DFT results

| formula | symmetry | method | remark | result |
|---|---|---|---|---|
| monoclinic In5Ga3Bi8 | C2/m, monoclinic | DFT (LDA) | doubtful | density of states within about 0.4 eV of the Fermi energy 0.614 states/eV per atom |
| triclinic P4SO7 | P-1, triclinic | rev-vdW-DF2 | - | m_e* 1.52 m0 |
| LiAl2B6 | P6/mmm | PET-OMAD-S (machine-learned potential) | - | C44 45.78 GPa; isotropic Poisson ratio (VRH) 0.217 |
| Fe2Pd5 | C2/c | MACE-MPA-0 (machine-learned potential) | without LO-TO splitting | maximum zone-center phonon frequency (no LO-TO splitting) 217 cm-1 |